transition-state theory on optB88-vdW//r2SCAN+rVV10 (no better than guessing on published processes) predicts that the initial uptake of Hf(NO3)4 with no inhibitor on bare W(110) versus amorphous SiO2 with 4.1 OH per nm² (precursor at 10 Pa) (remark: r2SCAN+rVV10 missed its lab check on sticking probabilities; first steps on ideal surfaces, not a film's selectivity; one patch of a glass that a learned potential made; the slab has a lower form; this approach missed its lab check on selectivity; uptake on W(110) may be too high) has a log10 of the uptake selectivity for W(110) over SiO2 (ratio of rates) at 250 °C of 2.4 and a log10 of the uptake selectivity for W(110) over SiO2 (ratio of rates) at 350 °C of 3.0.